Formula & Symmetry & Theory & Remark & Magnetic moment [μB/atom] & observed \\
\hline
ZrGeTe4 & Cmc21 & rev-vdW-DF2 & - & 0.0 & - \\
TbAl₂ & Fd3̄m, no. 227 & r2SCAN & 4f moments left out & 0.0 & saturation moment per atom 2.7 μB (C15) \\
TiSiO₄ & Cmmm, no. 65 & r2SCAN & - & 0.0 & - \\
Heusler Ni2HfAl & Fm-3m & LDA & - & 0.0 & - \\
Cu11O2(AsO4)6 & P-1 & r2SCAN+U & the magnetic order is undecided & 0.1 & - \\
CaThN2 & R-3m & r2SCANh & - & 0.0 & - \\
SrCa₂V₂O₈ & R3̄, no. 148 & r2SCAN+U & - & 0.0 & - \\
NaPrPb & P6₃/mmc, no. 194 & r2SCAN & 4f moments left out & 0.0 & - \\
ordered Sr₀.₅Ca₀.₅O₂ & C2/m, no. 12 & r2SCAN & - & 0.0 & - \\
Ba₂MgMoO₆ & Fm3̄m, no. 225 & r2SCAN+U & - & 0.0 & - \\
orthorhombic CaGeO₃ perovskite & - & HSE06 & - & 0.0 & - \\
Gd₂SnSe₅ & Pbam, no. 55 & r2SCAN+rVV10 & the magnetic order is undecided & 0.0 & - \\
MgCu₂Ga₃ & Immm, no. 71 & r2SCAN & - & 0.0 & - \\
2H-NbTe₂ & P6₃/mmc, no. 194 & rev-vdW-DF2 & - & 0.0 & - \\
Mn₃Pd₂₀P₆ & Fm3̄m, no. 225 & r2SCAN & the magnetic order is undecided & 0.2 & - \\
Li2CaGeO4 & I-42m & r2SCAN & - & 0.0 & - \\